DFT results

We ran r²SCAN on the AlGaSb2(110)–MoIr interface and found that its interfacial energy is 0.67 J/m².
We ran r²SCAN on the β-Ga2O3(010)–Sc interface and found that its interfacial energy is -7.20 J/m².